{"compound": "Bi2Ba5OSe", "space_group": "P4/mmm", "system": "in the Ba5Bi2OTe lattice", "method": "r2SCAN", "mh* (harmonic average over directions) [mₑ]": 0.245, "Hill-averaged shear modulus GH [GPa]": 19.70, "E_Hill [GPa]": 48.46, "second-order elastic constant C11 [GPa]": 60.67, "second-order elastic constant C12 [GPa]": 15.67}
{"compound": "Na2CN2", "space_group": "C2/m", "system": "(001)-plane biaxial strain: +2%", "method": "GLLB-SC", "mh* (harmonic average over directions) [mₑ]": 3.310}